Simulation summary

- trigonal Ta2CSe2 (0001) (space group #164), Se termination above Ta: r2SCAN+rVV10 work of cleavage 26.0 meV Å⁻², half the trace of the surface stress tensor (tensile positive) 0.0 N/m
- tetragonal MnCoS2 (001) (space group #115), S termination above CoMn: r2SCAN+rVV10 work of cleavage 23.4 meV Å⁻², half the trace of the surface stress tensor (tensile positive) 0.3 N/m
- WMoS4 (space group P-3m1), (0001) surface, ending in S over Mo, S, S and W: r2SCAN+rVV10 work of cleavage 24.7 meV Å⁻², half the trace of the surface stress tensor (tensile positive) 0.0 N/m
- rhombohedral Ge2Se3 (0001) (space group #166), Se termination above Ge: r2SCAN+rVV10 work of cleavage 22.0 meV Å⁻², half the trace of the surface stress tensor (tensile positive) 0.0 N/m